Q: What does rev-vdW-DF2 give for an adlayer of SiF on Ir(211) (1.09 nm² cell)?
A: The φ (coverage 0.9 nm⁻²) is 5.71 eV, the average net Bader charge on each adsorbate at 0.9 nm^-2 is 0.82 e, the φ (coverage 3.7 nm⁻²) is 6.05 eV, the average net Bader charge on each adsorbate at 3.7 nm^-2 is 0.87 e, the φ (coverage 4.6 nm⁻²) is 6.15 eV and the average net Bader charge on each adsorbate at 4.6 nm^-2 is 0.88 e.

Task: estimate the B2GP-PLYP-D3(BJ)//ωB97X-D3(BJ) result for the gas-phase dissociative ionization e⁻ + HfMeCl2 → HfCl2 + CH3⁺ + 2 e⁻ (remark: not checked against measurements; spin-contaminated).
Answer: thermochemical onset at 0 K 12.89 eV

Task: estimate the r²SCAN result for interstitial Al in Al6Re (Cmcm) (Al-Al dumbbell on Al's site, oriented about ⟨1-12⟩).
Answer: ΔV_rel, 112-site supercell 8.1 Å3

Q: What does HSE06 on r2SCAN geometries give for an O atom (bonded to 3 In and 1 Zn at 1.92 to 2.23 Å) in a-In–Ga–Zn–O with cation ratio In:Ga:Zn = 5:1:3 (quenched sample no. 2, free of defects) (remark: such values missed their lab check; a learned potential made the glass)?
A: The ¹⁷O quadrupolar coupling constant C_Q is -0.79 MHz.

Q: What does scalar-relativistic PBE0 give for a pair of neutral Ru and Sb atoms in vacuum (lowest state found, impact parameter b = 0, vs. E_cm) (remark: not checked against measurements)?
A: The minimum interatomic separation R_min in a collision at 1000 eV is 0.708 Å and the minimum interatomic separation R_min in a collision at 3000 eV is 0.511 Å.

Task: estimate the PBE0-D3(BJ)//ωB97X-D3(BJ) result for the gas-phase ion-pair formation e⁻ + Ge(CH2tBu)Cl3 → Ge(CH2tBu)Cl2⁺ + Cl⁻ + e⁻ (remark: not checked against measurements).
Answer: thermochemical onset at 0 K 7.64 eV

Task: estimate the RPBE//rev-vdW-DF2 result for the reaction Si2Cl6* → SiCl2SiCl3* + Cl* on Si-terminated IrSi(011) (axes b < a < c).
Answer: E_TS relative to the gas-phase reactant 1.51 eV

Q: What does r²SCAN give for an O atom (bonded to 2 Ga and 1 Zn; 3.02 Å from the defect) at interstitial H (charge -1; as a hydroxyl; nearest metals Ga at 2.6 Å, Zn at 2.7 Å, Ga at 3.1 Å, Ga at 3.2 Å and Ga at 3.3 Å) in gallium zinc oxide (amorphous, 5 Ga per 1 Zn) (remark: not checked against measurements; a learned potential made the glass; metals trap two of the electrons, and in HSE06 such forms are almost never as stable as charge +1; includes a lasting rearrangement of the glass; without the cell's charged background, about 0.2 eV higher per unit of positive charge; with the core hole its sign may differ)?
A: The ΔE_B(O 1s, initial state) with respect to the pristine-film O average is -0.16 eV and the initial-state O 1s core-level binding energy shift relative to the same atom in the defect-free structure is -0.15 eV.

Task: estimate the optB88-vdW//rev-vdW-DF2 result for the surface reaction Al(CH3)2(ads) + MoCl4(ads) → Al(CH3)2Cl(ads) + MoCl3(ads) on Mo(110) (remark: this method puts whole depositions too far uphill).
Answer: energy change of the surface reaction, each species adsorbed on its own 0.64 eV

Task: estimate the GGA-PBEsol result for the band of the in-plane vibration of H bonded to three Ru (the lower in wavenumber of 2 such; one mode per cell) at the reacting site before the step OMe* + H* → MeOH (earlier: MeOH dissociates at a bond to H) on bare Ru(0001) surface (cell covering 1.0 square nanometres) (remark: not checked against measurements).
Answer: I_IR per cell (E ⊥ surface) 0.1 km/mol

Task: estimate the ωB97M-V//r2SCAN+rVV10 result for the etch step (*O)2SiF2 + HF(g) → (*O)SiF3 + *OH (HF breaking the Si-O back bond) on hydroxylated α-quartz SiO2(0001) with 9.7 geminal silanols per nm² (simulation cell with a 1.44 nm² cross-section parallel to the surface) (remark: not checked against measurements).
Answer: adsorption energy E_ads prior to reaction, with negative values for exothermic adsorption -0.64 eV, reaction energy relative to the separated reactants -0.11 eV and E_rxn at the lowest-energy site found, separated reactants → product -0.37 eV

Q: What does r²SCAN give for hydrogen at an interstitial site complexed with substitutional boron on the gallium site (H_i–B_Ga) in gallium nitride (charge +1, Cs symmetry, local vibrational mode: the highest of 13, mainly a stretch of N-H)?
A: The harmonic wavenumber ν̃ is 3514 1/cm, the harmonic frequency with the defect's H replaced by D is 2560 1/cm and the harmonic vibrational frequency with one ¹⁴N atom 1.01 Å from the defect's H replaced by ¹⁵N is 3507 1/cm.

Task: estimate the rev-vdW-DF2 result for the band of the twist of NH2 bonded to Hf and Si (mixed with the wag of NH2 bonded to Hf and Si; the higher in wavenumber of 2 such; one mode per cell) at the reacting site after the step N-HfCl3* + NH3 → N-HfCl2(NH2)* + HCl (earlier: HfCl4 binds at N-H and loses Cl as HCl) on (0001)-oriented β-Si3N4 with 6.0 NH2 and 6.0 NH surface species per nm² (cell covering 1.5 square nanometres) (remark: not checked against measurements; the product may have lower forms).
Answer: I_IR per cell (E ⊥ surface) 18 km/mol

Task: estimate the ωB97X-D3(BJ) result for the product complex of the vapor-phase ligand redistribution RhCl3 + AlH(CH3)2 → RhHCl2 + Al(CH3)2Cl (total electron spin 0).
Answer: Al–Cl distance (bond formed in the reaction) 2.14 Å and MBO of the Al–Cl bond that forms in the reaction 0.95

Task: estimate the r²SCAN result for interstitial hafnium (Hf_i) in m-hafnium oxide (total magnetic moment 0 μB for q = +2 and 1 μB for q = +1) (remark: a lower electronic state was found; such values missed their lab check).
Answer: reorganization energy in charge state +2, from the optimized geometry of charge state +1 0.78 eV, electron–phonon coupling strength (Huang–Rhys factor) in charge state +2, from the geometry of charge state +1 23, effective phonon energy ħΩ in charge state +2, along the +2/+1 configuration coordinate 25 meV, reorganization energy in charge state +1, from the optimized geometry of charge state +2 0.75 eV, electron–phonon coupling strength (Huang–Rhys factor) in charge state +1, from the geometry of charge state +2 22 and effective phonon energy ħΩ in charge state +1, along the +2/+1 configuration coordinate 25 meV

Task: estimate the RPBE//rev-vdW-DF2 result for the reaction Mo(N(CH3)2)(NH2)* + H* → Mo(NH2)* + HN(CH3)2* on Mo/N-terminated β-Mo2N(001) (remark: this method puts whole depositions too far uphill).
Answer: energy change of the surface reaction, each species adsorbed on its own 0.93 eV

Task: estimate the HSE result for free-standing 2H-WSe2 monolayer with Pt at the W site (remark: such values missed their lab check).
Answer: (-1/-2) charge transition level above the VBM 2.24 eV, (-1/-2) charge transition level below the CBM -0.17 eV and vacuum-referenced (-1/-2) charge transition level -3.23 eV

Task: estimate the PBE0-D3(BJ)//ωB97X-D3(BJ) result for gaseous Re(O)H (name: hydridooxorhenium) (remark: not checked against measurements; a ground state's spin is unsure).
Answer: ionization energy without geometry relaxation 8.72 eV, adiabatic ionization energy 8.59 eV, vertical electron affinity 1.19 eV and adiabatic electron affinity (AEA) 1.29 eV

Task: estimate the r²SCAN result for the (111) CTB in palladium (Fm-3m) (ε_∥ = −2% (biaxial, in-plane, tension positive)) (remark: rough).
Answer: excess volume per unit fault area, ΔV/A 0.02 Å

Task: estimate the ωB97M(2)//PBE0-D3(BJ) result for the gas-phase reaction Ba(iPr-amd)2 + H2O → Ba(OH)(iPr-amd) + HiPr-amd (iPr-amd: N,N'-diisopropylacetamidinato) (remark: not checked against measurements).
Answer: ΔH(298 K) of reaction 25.3 kJ mol⁻¹

Q: What does ωB97M-V/SMD//B3LYP-D4 give for the first intermediate in the aqueous cleavage of the Si-O bond of Si(OH)3-OTi(OH)3 (a cluster model of a silicate of Ti) by H3PO4 (3 further explicit waters, etchant at 1 mol/L, associative path; at this point: adduct)?
A: The WBI of the Si–O bond to the leaving group is 0.67, the net atomic charge of the silicon centre from intrinsic atomic orbitals is 1.87 e and the IAO atomic charge on the departing O atom is -0.84 e.

Q: What does PBE0-D3(BJ)//ωB97X-D3(BJ) give for the gas-phase dissociative ionization e⁻ + InMeF2 → InF2 + CH3⁺ + 2 e⁻ (remark: not checked against measurements)?
A: The thermochemical onset at 0 K is 12.61 eV.

Task: estimate the r2SCAN+rVV10 result for the tetragonal (P42/nmc) phase of Hf0.5Zr0.5O2 doped with Gd on 6.25% of cation sites, with 1.56% of the O sites vacant for charge compensation (-1% biaxial strain relative to the polar phase's (001) plane, lowest-energy orientation for this phase, one Hf15Zr15Gd2O63 SQS cell) (remark: the tetragonal cell is distorted, and is tetragonal only on average).
Answer: effective coordination number around Gd 7.7, mean bond distance of Gd to its bonded neighbours 2.357 Å, effective coordination number around Hf 6.3, mean bond distance of Hf to its bonded neighbours 2.115 Å, effective coordination number around Zr 6.8 and mean bond distance of Zr to its bonded neighbours 2.158 Å

Q: What does HSE06 on r2SCAN geometries give for a Zn atom (bonded to 4 O; 3.80 Å from the defect) at an O vacancy (charge +2; the missing O was bonded to 2 Ga and 2 Zn; nearest metals Ga at 1.8 Å, Ga at 2.4 Å, Zn at 2.5 Å, Zn at 2.8 Å and Zn at 2.8 Å) in gallium zinc oxide (amorphous, 1 Ga per 1 Zn) (remark: such values missed their lab check; a learned potential made the glass; includes a lasting rearrangement of the glass)?
A: The C_Q(⁶⁷Zn) is -23.3 MHz.